| Crystal | Case | Functional | Remark | Energy of the reaction's starting structure, taking the isolated uncharged passivated site plus H2S in vacuum as zero [eV] | Energy of the activated complex (ref. charge-neutral passivated site alone and free H2S) [eV] |
|---|---|---|---|---|---|
| a Si dangling bond (backed by two N and one O) near the interface of Si4O5N2 on Si(001) | 1.9 Å into the amorphous Si4O5N2 from interface 1, total charge 0, reaction: Si-H + H2S → Si-SH + H2 | RPBE | one path at one site in one model; an end point may not be fully relaxed; not checked against measurements | 0.60 | 2.76 |